DFT results

Task: estimate the harmonic transition-state theory on RPBE//rev-vdW-DF2 result for the reaction HCOOH* → HCO* + OH* on Mo(321) precovered with 2.4 (Cp) per nm² (1.67 nm² cell) (remark: the layer rearranges into a lower form than its reference; the layer has a lower arrangement that the search missed).
Answer: log₁₀(k_−1/s⁻¹), reverse step, per site with θ = 1 for each reacting adsorbate, T = 300 °C -3.4

Q: What does harmonic transition-state theory on r2SCAN+rVV10//rev-vdW-DF2 give for the decomposition of surface-bound HCOOH to surface-bound CHOH and O on Ru(0001) with 2.9 coadsorbed PF3 per nm² (1.02 nm² cell) (remark: the same calculation in rev-vdW-DF2 missed its lab check on clean surfaces' barriers; an adsorbed state may be short-lived)?
A: The log₁₀(k_−1/s⁻¹), reverse step, per site with θ = 1 for each reacting adsorbate, T = 300 °C is 1.4.